## HgMg2SSe2 (Cmc2_1), on the lattice of Cd2HgSSe2
HSE results
calculated minimum direct band gap: 2.266 eV
directionally averaged hole effective mass (harmonic mean): 0.497 m_0

## AgBi2Ca (P4/nmm)
DFT-LDA results
bulk modulus K: 57 GPa

## pyrite N2Pt, -1.6% biaxial strain in the (001) plane
HSE results
calculated band gap E_g: 2.8 eV

## CdCu2ZnO4 (Pmm2), on the lattice of MgCu2ZnO4
PBEsol+DMFT results
maximum long-time d-shell magnetic moment in the paramagnetic phase: 0.829 Bohr magnetons
maximum short-time (τ = 0) d-shell moment: 0.934 Bohr magnetons

## Ga4Al4Sb5As3 (P3m1)
HSE results
calculated band gap E_g: 0.3 eV

## GdNbO4 (C2/c), +3% biaxial strain in the (001) plane, other dimensions held
GGA-PBEsol results
mean distance to the closest neighbouring atom: 1.966 angstrom
minimum first-shell coordination distance d_min of O: 1.860 angstrom
longest O–neighbour distance in the first coordination sphere: 1.915 angstrom

## BeMg2Te3 (Cmc21)
PET-OMAD-S+D3(BJ) (machine-learned potential) results
arithmetic mean of the Voigt and Reuss shear moduli: 16.57 GPa
E_VRH: 44.31 GPa
ν (Hill average): 0.337
longitudinal sound velocity v_l (polycrystalline): 3.938 km/s
transverse elastic wave velocity in the polycrystal: 1.952 km/s
elastic-constant Debye temperature T_D: 214.7 K

## F6K2NNa (Fm-3m)
SevenNet-0 (machine-learned potential) results
bulk modulus K: 52 GPa

## Mo2S2SeTe (P3m1), -2% biaxial strain in the (0001) plane
r²SCAN+rVV10 results
volume per atom: 20 A^3/atom

## GeSiSn2 (P-6m2)
HSE results
calculated band gap E_g: 0.4 eV

## MgO4 (P2/m)
BEEF-vdW results
remark: doubtful: a missing or small moment may come from starting with too little spin, or none
density of states within about 0.2 eV of the Fermi energy: 0.518 states/eV per atom

## Mn5Al2C3 (R-3m)
r²SCAN results
volume per atom: 11 A^3/atom

## InNTi2 MAX phase, +1.5% biaxial strain in the (0001) plane
r²SCAN results
lattice strain perpendicular to the (0001) planes: -1.317 %

## IrSnTe4 (P2/m)
rVV10 results
volume per atom: 29 A^3/atom

## AlGaS2 (P-6m2)
rev-vdW-DF2 results
single-crystal elastic constant C13: 10.47 GPa
single-crystal elastic constant C33: 38.35 GPa
single-crystal elastic constant C44: 10.26 GPa
ν (Hill average): 0.242

## V7Zn (I4/mmm)
HSE results
density of states within about 0.2 eV of the Fermi energy: 0.863 states/eV per atom